Calculated properties

Crystal & Symmetry & Case & Functional & Remark & Result \\
\hline
ordered PbSnSe$_{0.5}$Te$_{1.5}$ & Cmmm & - & CAM-B3LYP & - & volume 33.4 Å³/atom \\
Y$_4$ZnN$_3$ & P6$_3$/mmc & neutral native nitrogen interstitial, 48-atom simulation cell & r2SCAN+rVV10 & - & density of states within about 0.4 eV of the Fermi level 0.346 states/eV per atom \\
rubidium copper trichloride (RbCuCl$_3$) & I4/mmm & neutral oxygen at an interstitial site, 30-atom simulation cell & LC-ωPBE & - & net spin moment of the cell 0.000 μB; largest spin moment on one atom 0.621 μB \\
V$_5$Mo & P$\bar{3}$m1 & tungsten atom occupying a vanadium lattice site (site 1 of 3), sublattice concentration 1/30 & HSE06 & doubtful: it relaxed to a cell whose proportions differ from the given one's by over 8% & density of states within about 0.4 eV of the Fermi level 0.871 states/eV per atom \\
CaLaAgSe$_3$ & P2$_1$/m & - & PBEsol & - & volume 26.0 Å³/atom \\
tetragonal germanium monophosphide & - & (110) slab, 10.0 Å thin film & HSE06 & - & work function 4.35 eV \\
HfCrRuAl & F-43m & neutral Al vacancy, 32-atom cell & TM & doubtful: the moment doesn't fit the electron count, so bands are partly filled on this k-mesh & net spin moment of the cell 25.66 μB; largest spin moment on one atom 3.040 μB \\
RhPd$_4$Pt$_4$ & Cm & - & optB86b-vdW & doubtful: it includes the strain energy of another functional's geometry & energy of mixing from RhPt8 and RhPd8 in the I4/mmm structure -21.23 meV/atom \\
PdAgO$_2$ & P2/m & - & MACE-MPA-0+D3(BJ) (machine-learned potential) & - & formation energy -0.40 eV/atom \\
Pt$_3$Pd & P6$_3$/mmc & (0001) slab, 7.0 Å thin film & HISS & - & density of states within about 0.2 eV of the Fermi level 0.761 states/eV per atom \\
AmI2 & P21/c & Se substituting for I (3-fold site), 1 in 16 & PBEsol & - & lattice constant a 7.196 Å; lattice constant b 8.011 Å; lattice constant c 7.651 Å; mean distance from the doped site to its 3 nearest neighbours 2.851 Å; change in volume per atom -1.675 % \\
IrNi$_3$ & P4/mmm & (110) slab, 7.3 Å thin film & r2SCAN & - & mean distance to the nearest neighbour 2.418 Å; distance between the film's outermost nuclei 5.570 Å; shortest distance between two atoms 2.377 Å \\
Ba$_3$Sr$_3$Ca & P6$_3$/m & (0001) slab, 10.3 Å thin film & r2SCAN+SOC & - & calculated band gap 0.00 eV \\
Mg4Co & C2/c & (001) surface, 15.6 Å film & r2SCAN & doubtful & work function 3.34 eV \\
NiCuAl2 & Fm-3m & (110) surface, 8.2 Å film & PET-OMat-S (machine-learned potential) & - & surface energy 1.25 J/m2 \\
ordered Sn$_{0.2}$Ge$_{0.8}$S$_{0.6}$Te$_{0.4}$ & I4mm & - & PBEsol & - & volume 23.5 Å³/atom \\